At the r2SCAN+D3(BJ) level, the neutral Ga self-interstitial (Ga_i) in GaIn3Te2Se2 (P3m1, No. 156) (32-atom simulation cell, with respect to the elemental phases) shows a defect formation enthalpy ΔHf of 1.5 eV.
At the PBEsol level, Ga2Al2CdMgO8 (Imm2, No. 44) shows a mean nearest-neighbour (NN) distance of aluminum for a coordination number of 6 of 1.940 Å.
At the rev-vdW-DF2 level, a 2D form of hexagonal graphite (C) (2-layer) shows a cleavage energy Ecl of 0.4 J/m².
According to PBE, the (110) surface of MoGeSi (I4mm) (11.6 Å film) has a work function of 4.2 eV.
According to HSE06@PBE, the wurtzite ZnSe (10-10) surface (d_slab = 14.0 Å) has an electron affinity of 3.9 eV. In experiments on ZnSe (cubic, F-43m), the electron affinity is 4.09 eV.
At the WC level, the AlInCu2O4 (010) surface (C2/m, No. 12) (d_slab = 4.6 Å) (remark: doubtful: it includes the strain energy of another functional's geometry) shows a surface energy σ of 1.3 J/m².
At the PBE+D3(BJ) level, a 2D form of PtTaS3Se (Pm, No. 6) (1L) shows an average nearest-neighbour interatomic distance of 2.433 Å, a vertical distance between the top and bottom atoms of 3.269 Å, a unit cell dimension a of 3.429 Å and a b-axis length of 5.897 Å.
At the PBE+D3 level, the (110) surface of zinc-blende CdS (F-43m) (14.5 Å film) shows a calculated electronic band gap of 1.4 eV. Measurements on bulk CdS (sphalerite, F-43m) find a band gap of 2.42 eV (298 K).
According to PBE, Ge substituting for Al in Ta5Al2C3 (R-3m) (25% Ge) has a unit cell dimension a of 3.117 Å, a c-axis length of 49.21 Å, an average bond length at the dopant site (12 nearest neighbors) of 2.942 Å and a volume change per atom of -0.218 %.
At the r2SCAN level, ordered Sc0.5Al0.5N (R3m, No. 160) shows a cell volume per atom of 12 Å^3/atom.
At the PBE level, Al2Ga (I4/mmm, No. 139) shows a cell volume per atom of 17 Å^3/atom.
At the optB86b-vdW level, Sb on a lattice site (Sb_Ge) (site 1 of 2) in ST12 Ge (1 in every 24 substituted) (remark: doubtful) shows an energy of substitution of 0.4 eV.
According to LDA, a 2D form of As2S3 (P-1, No. 2) (1L) has an E_vac − E_VBM of 5.5 eV.
According to PBE, In substituting for Sn (site 1 of 2) in Li3Ag3Sn2 (Pmm2) (1 in 8) has a unit cell dimension a of 4.777 Å, a b-axis length of 6.117 Å, a c-axis length of 5.033 Å, an average bond length at the dopant site (12 nearest neighbors) of 2.978 Å and a volume change per atom of 0.001 %.
At the PBE level, the (010) surface of GeCSi6 (Cm) (5.6 Å film) shows an electronic density of states near the Fermi level (within about 0.2 eV) of 0.253 states/eV per atom.
At the PBEsol level, the ordered Ga0.25Al0.75N (11-20) surface (P3m1, No. 156) (d_slab = 6.3 Å) shows an electron affinity of 3.4 eV.